methylated a-SiO2 representing SiOCH, with surface densities of 2.8 nm⁻² for Si-CH3 and 1.4 nm⁻² for OH, tricarbonyl(trimethylenemethane)ruthenium adsorbed on a full inhibitor layer of butanoic acid (bound by nPrCOOH + OH* → C4H7O2* + H2O; 0.7 per nm²), A = 1.45 nm², P = 10 Pa / transition-state theory on rev-vdW-DF2//r2SCAN+rVV10 (remark: not checked against measurements; one patch of a glass that a learned potential made; the slab may have a lower form; with estimated vibrations) / log10(equilibrium coverage) of the molecularly adsorbed species at 250 °C, as a fraction of sites and with reactions neglected -9.9